Simulation summary

At the rev-vdW-DF2 level, HiPr-amd adsorbed on Al/Ni-terminated NiAl(110) (HiPr-amd: N,N'-diisopropylacetamidine) shows a shortest adsorbate-to-substrate N–Al bond distance of 2.03 Å, a max. C-C bond length (adsorbate) of 1.53 Å and a longest C–N bond in the adsorbed species of 1.49 Å.

At the DFT-PBEsol level, wurtzite GaN alloyed with Mg and Hf at 8.33% and 8.33% of the cation sites, respectively ((0001) monodomain film, in-plane biaxial strain -2%, a single quasi-random Ga40Mg4Hf4N48 configuration) (remark: not checked against measurements) shows a piezoelectric constant e33 of 0.85 C/m2, a piezoelectric constant e31 of -0.64 C/m2, a piezoelectric constant e15 of -0.40 C/m2 and an effective thin-film piezoelectric coefficient e31,f of -0.92 C/m2.